Simulation summary

[r2SCAN+rVV10] Al₄(P₂S₆)₃(001) surface (C2), top layer 9 S, then 3 P: outward relaxation of surface S atoms relative to the slab center = 0.01 Å